r²SCAN run on LaY3Se4 (Pm-3m) finished: density of states within about 0.4 eV of the Fermi level = 0.508 states/eV per atom
r²SCAN run on hexagonal TaVNb4N6 (No. 189) finished: formation energy = -1.4 eV/atom